Calculated properties

Q: What does r²SCAN on HSE06 geometries give for the Nb_Zr–F_i pair in baddeleyite (ZrO2) (spin-1/2 center with charge -1 and roughly C1 symmetry)?
A: The net spin on all the F atoms is 0.00 electrons, the net spin on all the Nb atoms is 0.74 electrons, the net spin on all the O atoms is 0.19 electrons and the net spin on all the Zr atoms is 0.06 electrons.

Task: estimate the DD-PBE0 on HSE06 geometries result for the F_O–Vac_O pair in HfSiO4 (space group I41/amd, tetragonal) (q = -2, S = 1/2, approximate Cs symmetry).
Answer: net spin on all the F atoms 0.00 electrons, net spin on all the Hf atoms 0.49 electrons, net spin on all the O atoms 0.28 electrons and net spin on all the Si atoms 0.24 electrons